* reaction SiH3CH3* → CH3* + SiH3* on Si-terminated MnP-type RhSi(011) (axes b < a < c) precovered with 8.8 Cl per nm², supercell area of 1.58 nm²: RPBE//rev-vdW-DF2 (remark: the saddle has no imaginary mode on a rigid slab) reverse reaction barrier with respect to separately adsorbed products 1.11 eV, E_TS − E(gas-phase reactant) 2.20 eV
* amorphous In-Ga oxide (In:Ga = 1:5), O atom (bonded to 3 Ga; 2.68 Å from the defect) at an O vacancy with two H 3.9 and 4.1 Å away (charge 0; as two H on metals; the missing O was bonded to 3 Ga; the metals nearest to the vacant site are Ga at 2.1 Å, Ga at 2.1 Å, Ga at 2.8 Å, Ga at 2.9 Å and Ga at 2.9 Å): LAK on r2SCAN geometries (remark: such values missed their lab check; a learned potential made the glass; includes a lasting rearrangement of the glass) electric quadrupole coupling constant C_Q of the O-17 nucleus 5.58 MHz
* bare Al(111), ordered monolayer of the amine C6H7N (R-NH2 → RNH2*, R = phenyl): optB88-vdW on rev-vdW-DF2 geometries (remark: this kind of calculation missed its lab check; at one density or more, not every molecule is bonded to the surface) packing density with the lowest energy per molecule among 3.63, 4.15 and 4.84 4.15 molecules/nm²
* rock-salt MgO, Mn substituting for Mg, total magnetization (μB): 3 for q = +2, 4 for q = +1: DFT-HSE06 ΔQ (+2/+1) 1.64 amu^½ Å, largest atom displacement on changing charge state, +2/+1 0.24 angstrom
* HfO2 in Pca2_1, C substituting for O, 4-fold Hf-coordinated O site, mean distance 2.18 Å, total magnetic moment 0 μB for q = +2 and 1 μB for q = +1, metastable configuration for q = +1: DD-r2SCAN (remark: it has rearranged away from the named sites) charge-state transition level (2+/+) referenced to the VBM 4.91 eV, charge-state transition level (2+/+) under the CBM 1.97 eV
* Ti at the Σ9 (221)[1-10] symmetric tilt grain boundary in bcc Mo, Mo-site substitution, solute areal density 1.12 nm⁻²: LAK + Landauer transport (remark: the same calculation in r2SCAN missed its lab check on pure metals' clean boundaries; may not be converged) change in specific resistance relative to the clean grain boundary -0.092 fΩ m², specific resistance (resistance × area) 0.852 fΩ m², R̄ 49.5 %, areal Landauer conductance 0.5811 ×10¹⁵ S/m²
* Ni3Si in Pm-3m, dissolved Mn, rich limits set by the pure elements or spontaneous vacancies, ignoring other compounds: PBEsol on r2SCAN geometries (remark: the same calculation in r2SCAN missed its lab check; this route is in doubt) Q (V_Ni mechanism, equilibrium, Ni-rich, from the most stable site) 3.25 eV, equilibrium activation energy Q for diffusion via Ni vacancies in the Si-rich limit, measured from its lowest-energy site 2.09 eV
* (001)Si/SiO2 structure (model no. 3), O atom (bonded to 2 Si at 1.62 to 1.63 Å with an angle of 137°; 3.5 Å from the defect's centre; 3.0 Å into the amorphous SiO2 from the interface) at a Si dangling bond (backed by three Si, a centre of the Pb family) with added NH2 (charge 0; 0.1 Å into the amorphous SiO2 from the interface) in a stack: r2SCAN ΔSCF on HSE06 geometries (remark: atoms' shifts narrowly missed their lab check; one small model of the interface) ΔE_B(O 1s) referenced to the average line position inside the a-SiO2 layer without the defect -0.09 eV
* amorphous ternary oxide containing gallium and zinc in a mole ratio of 5 to 1, O atom (bonded to 2 Ga and 1 Zn; 3.76 Å from the defect) at an O vacancy holding one H (charge +1; as H on metal; the missing O was bonded to 2 Ga and 1 Zn; nearest metals Ga at 1.6 Å, Zn at 2.3 Å, Ga at 2.8 Å, Ga at 2.8 Å and Ga at 3.2 Å): DFT-r2SCAN (remark: not checked against measurements; a learned potential made the glass; without the cell's charged background, about 0.2 eV higher per unit of positive charge; with the core hole its sign may differ) ΔE_B(O 1s, initial state) with respect to the pristine-film O average 0.09 eV, initial-state oxygen 1s core-electron binding energy minus that of the same atom without the defect 0.10 eV
* formation of Ti(CH2)Cl3 and NH3 from Ti(CH3)Cl3 and NH2 via gas-phase abstraction: transition-state theory with Eckart tunneling on PBE0-D3(BJ)//ωB97X-D3(BJ) (remark: not checked against measurements) log10 k at 100 °C (high-pressure limit, k in cm³ molecule⁻¹ s⁻¹) -13.9, log10 k at 200 °C (high-pressure limit, k in cm³ molecule⁻¹ s⁻¹) -13.7, log10 k at 300 °C (high-pressure limit, k in cm³ molecule⁻¹ s⁻¹) -13.5, log10 k at 400 °C (high-pressure limit, k in cm³ molecule⁻¹ s⁻¹) -13.4
* Ir in Fm-3m, (111) cleavage through a layer of substitutional W on Ir sites, 1 W per 4 primitive in-plane unit cells (planar density 3.91 × 10¹⁴ cm⁻²), electrically neutral cell, cleaved between layers initially 2.22 Å apart, W on the relaxed fracture surface: DFT-r2SCAN partial charge on tungsten from Bader analysis 1.18 e, nearest W–Ir separation 2.636 angstrom, vertical position of W with respect to the outermost host atom (positive outward) -0.03 angstrom
* (110)-oriented tantalum with a clean surface, removal of one surface atom as Ta(g), 0.92 nm² supercell: RPBE//r2SCAN+rVV10 (remark: not checked against measurements; an upper bound) removal energy at the easiest site found, with any ligands taken from the surface 8.85 eV
* diamond cubic Si in Fd-3m, substitutional Au impurity next to a substitutional Te impurity, charge 0, spin 1/2, about Cs symmetry, nucleus: Si with 3 Si at 2.32 to 2.36 Å and 1 Au at 2.37 Å, 2.37 Å from the atom with the most spin, mean of 2 alike: r2SCAN on HSE06 geometries site spin magnetisation (Voronoi-cell integration) 0.180 electrons
* amorphous 1:4:1 indium-gallium-zinc oxide, Ga atom (bonded to 6 O; 3.67 Å from the defect) at interstitial H (charge -1; as a hydroxyl; nearest metals Ga at 2.4 Å, In at 2.7 Å, Ga at 3.0 Å, Ga at 3.3 Å and Ga at 3.4 Å): HSE06 on r2SCAN geometries (remark: such values missed their lab check; a learned potential made the glass; metals trap two of the electrons, and in HSE06 such forms are almost never as stable as charge +1; includes a lasting rearrangement of the glass) ⁷¹Ga quadrupolar coupling constant C_Q 18.3 MHz
* MoSi2(112) surface reaction MoCl4* → MoCl3* + Cl* (tetragonal structure, Si-terminated slab, 16.9 at./nm² of preadsorbed Si), supercell area of 1.24 nm²: RPBE//rev-vdW-DF2 (remark: the surface itself rearranges; the layer rearranges into a lower form than its reference; the layer has a lower arrangement that the search missed; counts from the reactant's rearranged layer; the barrier may be too low, as DFT didn't follow the whole path) activation energy (E_a) relative to the adsorbed reactant state 0.16 eV
* Cl-terminated Ge(001)-(2×1), reaction SiH2(g) + Cl* → SiH2Cl* (insertion in a surface bond) at a surface Sn atom next to Ge, 2.56 nm² supercell: transition-state theory on HSE06-D3(BJ)//r2SCAN+rVV10 (remark: not checked against measurements; a lower path may exist) log10 of the rate constant in s⁻¹ from the adsorbed state at 300 °C 10.7, log10 of the rate constant in s⁻¹ from the adsorbed state at 400 °C 10.9, log10 of the rate constant in s⁻¹ from the adsorbed state at 500 °C 11.1
* amorphous HfO2 on amorphous In2O3, added N atom (bonded to 2 O at 1.22 to 1.24 Å and 1 Hf at 2.29 Å; 0.7 Å into the amorphous In2O3 from the interface) at an O vacancy with 2 N in place of 2 O beside it (charge +6; 0.7 Å into the amorphous In2O3 from the interface) in a stack: DFT-HSE06 (remark: one small model of the interface; includes a wider rearrangement of the stack; an unsure alignment; atoms move off their sites; the defect has rebonded away from its first site) q_IAO(N) in the ground state 0.37 e
* ScAl in Pm-3m, vacancy-mediated migration of vanadium, occupying the Sc lattice site, associated with a missing Sc atom: optB86b-vdW on r2SCAN geometries (remark: the same calculation in r2SCAN missed its lab check; the whole cell distorts, so it may depend on the cell's size; an upper bound) diffusion activation energy at constant vacancy concentration 1.32 eV
* amorphous In-Ga-Zn oxide (In:Ga:Zn = 10:1:1), O atom (bonded to 3 In and 1 Ga; 3.68 Å from the defect) at an O vacancy (charge +2; the missing O was bonded to 2 In and 1 Zn; nearest metals Zn at 2.2 Å, In at 2.3 Å, In at 2.9 Å, Ga at 3.0 Å and In at 3.6 Å): DFT-r2SCAN (remark: such values missed their lab check; a learned potential made the glass) electric quadrupole coupling constant C_Q of the O-17 nucleus 2.91 MHz, electric field gradient asymmetry parameter 0.61
* protolytic elimination of HF from WOF4 + PH3 to form WO(PH2)F3 in the gas phase: r2SCAN-D4//ωB97X-D3(BJ) (remark: the same calculation in ωB97M-V missed its lab check on activation energies; the saddle lies below the separated products) ΔH‡ (298 K, singlet path, vs. separated reactants) 103.2 kJ mol⁻¹
* Ta2N in P-31m, B bound to the N vacancy, minimum-energy V_N site, B neighbors: 6 Ta: DFT-r2SCAN (remark: rough, from a coarse k-mesh) Ω_rel 3.2 Å³
* ligand redistribution TiF4(g) + BBr3(g) → TiBrF3(g) + BBr2F(g): transition-state theory with Eckart tunneling on CCSD(T)//ωB97X-D3(BJ) (remark: not checked against measurements; its basis overbinds saddles with such heavy atoms, so the barrier is probably too low) log10 k at 100 °C (high-pressure limit, k in cm³ molecule⁻¹ s⁻¹) -15.8, log10 k at 200 °C (high-pressure limit, k in cm³ molecule⁻¹ s⁻¹) -15.4, log10 k at 300 °C (high-pressure limit, k in cm³ molecule⁻¹ s⁻¹) -15.1, log10 k at 400 °C (high-pressure limit, k in cm³ molecule⁻¹ s⁻¹) -14.8
* β-Si3N4, C substituting for Si next to a missing Si atom, lowest-energy structure taken separately for each charge: DFT-HSE06 (remark: the spin is unsure; the supercell may bias an open shell's anisotropy; not checked against measurements) biaxial strain coefficient of the formation energy, (001) plane, tensile strain positive, charge state q = 0 -90 meV/%, lowest slope of formation energy vs. tensile strain among defect orientations, uniaxial stress along [100], charge 0 -179 meV/%, strain derivative of the defect formation energy for uniaxial stress along [100] (tensile strain positive), charge state 0, maximum over defect orientations 137 meV/%
* 3C-SiC in F-43m, P on Si's site next to a vacancy of Si, 3C polytype, charge -1, spin 1, about Cs symmetry, nucleus: Si with 4 C at 1.82 to 1.91 Å, 3.67 Å from the atom with the most spin: r2SCAN on HSE06 geometries (remark: the isotropic part lacks core polarization) ²⁹Si a_iso 12.2 MHz, axial spin-dipolar term b of the ²⁹Si A-tensor (A∥ = a_iso + 2b) 0.10 MHz
* short-circuited capacitor of tetragonal P4mm PbTiO3 (001) between a SrO-terminated SrRuO3(001) bottom electrode and an Ag(001) top electrode, 17 cation planes terminated by TiO2, cubic perovskite SrRuO3 and fcc Ag electrodes strained to the film, abrupt, single domain, P pointing away from the top electrode: HSE06 band edges on the r2SCAN+rVV10 line-up (remark: this method missed its lab check; the top electrode is strained by up to 5.0%; sensitive to the k-mesh; carriers spilled into the film in r2SCAN+rVV10, so barriers and fields reflect a pinned band edge, not the interface) electron Schottky barrier height with polarization pointing away from the interface 1.36 eV, n-type SBH (polarization into the interface) 0.09 eV, p-type Schottky barrier with polarisation pointing away from the interface 1.51 eV, Schottky barrier for holes Φ_Bp (P toward the contact) 2.78 eV
* gas-phase reaction of Ti(CH3)Cl3 with Al(N(CH3)2)3 giving Ti(N(CH3)2)(CH3)Cl2 and Al(N(CH3)2)2Cl by ligand exchange: ωB97X-D3(BJ) R_Ti–Cl (reacting bond in reactant 1) 2.17 angstrom, Ti–Cl Mayer bond order in the first reactant (reacting bond) 1.15, atomic charge of Ti in the first reactant from Hirshfeld population analysis 0.45 e, length of the aluminum–nitrogen bond that reacts in the second reactant 1.78 angstrom, MBO(Al–N) for the reacting bond in the second reactant 1.11, Hirshfeld atomic charge q(Al) in the second reactant 0.58 e
* gaseous RhCl3(CO): PW6B95-D3(BJ)//ωB97X-D3(BJ) E_T − E_S 18.9 kJ mol⁻¹
* amorphous InGaZnO4 with a surface OH density of 6.9 nm⁻², reaction O-H* + In(NMe2)3 → O-In(NMe2)2* + HNMe2 (first ligand exchange), cell area 1.16 nm²: r2SCAN+rVV10 (remark: one patch of a glass that a learned potential made) ΔZPE (adsorbed reactants → transition state) -0.08 eV, ZPE correction to the TS energy (relative to separated reactants) -0.01 eV, vibrational zero-point contribution to the adsorption energy ΔE_ads in the pre-reaction complex 0.06 eV, zero-point contribution to the reaction energy, with reactants and products each at infinite separation 0.02 eV
* a Ga vacancy near the interface of Al2O3 on Ga-terminated GaAs(001), 6.1 Å into the GaAs from interface 1, the upper cation-terminated (001) face of GaAs against Al2O3, at a site bonded to 4 As: DFT-HSE06 (remark: one site in one model; the defect moves or rebonds away from this site; not converged with the cell's size; this method missed its lab check) thermodynamic charge transition level ε(+1/-2) referenced to the GaAs valence band maximum 0.50 eV, CTL (+1/-2) depth below the GaAs CBM 0.74 eV, trap energy E_T − E_V for the +1/-2 transition, with respect to the a-Al2O3 valence band 3.24 eV, (+1/-2) charge transition level below the CBM of amorphous Al2O3 2.20 eV
* the gas-phase oxidative addition Ir(acac)(CO)2 + HBr → IrH(acac)Br(CO)2, acac: acetylacetonate: ωB97X-D3(BJ) (remark: the path may end in a higher isomer of the product) entropy of reaction at 298 K and 1 bar -150.6 J/(mol K), change in zero-point energy on reaction 10.8 kJ mol⁻¹
* rutile TiO2 with 1 Ba for Ti and 1 O vacancy in 16 formula units, lowest arrangement found, stress-free, space group P1, the ideal rutile cell's axes a ≤ b: DFT (LDA) (remark: the same calculation in r2SCAN+rVV10 missed its lab check; the rutile cell is partly reconstructed; the rutile cell can't hold a distortion that may lower it; the cell is polar, so this may be a frozen ferroelectric's response; undoped rutile TiO2 comes out much too soft) fraction of the c-axis ionic permittivity due to the soft mode 0.17
* the product complex of the gas-phase ligand exchange MoBr4 + Al(CH3)3 → Mo(CH3)Br3 + Al(CH3)2Br, triplet: ωB97X-D3(BJ) interatomic distance R(Mo-Br) for the bond cleaved during the reaction 2.66 angstrom, Mayer bond index of the Mo-Br bond that the reaction cleaves 0.59, interatomic distance R(Al-C) for the bond cleaved during the reaction 4.17 angstrom, Mayer bond index of the Al-C bond that the reaction cleaves 0.00, d(Mo–C) for the bond formed by the reaction 2.06 angstrom, MBO(Mo–C) for the bond formed during the reaction 1.20